Calculated properties

[r2SCAN+rVV10] ZrSnS4 (Pmn21, orthorhombic), sheet, 1L: energy of formation = -1.1 eV per atom
[DFT-HSE06] inverse spinel NFO (Imma, orthorhombic), cobalt dopant on a nickel site, 1 out of 4 (remark: doubtful): calculated widest gap near the Fermi level = 1.234 eV, calculated gap between filled and empty levels = 0.000 eV, net spin moment of the cell = 35 μB, largest spin moment on one atom = 4.161 μB
[DFT-HSE06] Ti3FeN (110) (Cmcm, orthorhombic), t_film = 8.6 Å: density of states within about 0.2 eV of the Fermi level = 0.441 states/eV per atom
[DFT-PBEsol] In3NP2 (P3m1, trigonal), neutral nitrogen vacancy (site 2 of 2), calculated in a cell of 36 atoms: calculated gap between filled and empty levels = 0.000 eV